Calculated properties

[SevenNet-0 (machine-learned potential)] SnV4C2Se [No. 187]: Hill shear modulus = 47.36 GPa, Young's modulus E in the Hill approximation = 130.5 GPa, C11 = 267.5 GPa, C12 = 157.0 GPa, C13 = 127.8 GPa, C33 = 250.7 GPa
[r2SCAN meta-GGA] Ni7Fe [No. 187]: net magnetic moment μ = 1.03 μB/atom
[DFT (PBEsol)] CrCuBaAs2 [No. 119], spin-parallel state: a-axis lattice constant = 4.048 Å, c-axis length = 12.72 Å, volumetric mass density = 6.417 g/cm³, mean nearest-neighbor separation = 2.629 Å
[DFT (PBEsol)] InCuCa2O3S [No. 129]: median optical transition energy E_med = 5.804 eV
[HSE06 hybrid DFT] AgMn2GaTe4 [I-42m] (remark: not the ground state): max. atomic spin moment ms = 4.467 μ_B
[DFT (PBEsol)] Mn3TaV2 [No. 123]: near-Fermi-level density of states (DOS, window half-width ≈ 0.2 eV) = 0.359 states/eV per atom
[rVV10] Bi2Te3-type In2Te3 [No. 166], under 2 GPa: near-Fermi-level density of states (DOS, window half-width ≈ 0.2 eV) = 0.300 states/eV per atom
[DFT (PBEsol)] Cu2Y2Zn [No. 127] (remark: without LO-TO splitting): highest phonon wavenumber at q = 0 (without LO–TO splitting) = 218 cm-1
[HSE06 hybrid DFT] PtNi2Ti [No. 123]: average band velocity magnitude at EF = 4.277 10⁵ m/s
[r2SCAN meta-GGA] Mn4HfTi [No. 164]: near-Fermi-level density of states (DOS, window half-width ≈ 0.4 eV) = 1.191 states/eV per atom
[DFT-LDA] Co5Pt [No. 189]: net magnetic moment μ = 1.39 μB/atom
[MACE-MPA-0 (machine-learned potential)] CoTi2N2 [No. 139]: B0 = 241 GPa